DFT results

Compound  Symmetry  Theory  Bulk modulus [GPa]
Zr4C2SbSe  P-6m2, #187  r²SCAN  151